According to r2SCAN, Ta2Ti2C3 [C2/m, no. 12] has a density of states within about 0.2 eV of the Fermi level of 0.309 states/eV per atom.
At the r2SCAN-L level, VMo3Te2Se6 [Pm, no. 6] (remark: doubtful: it includes the strain energy of another functional's geometry) shows an energy of formation of -0.6 eV/atom.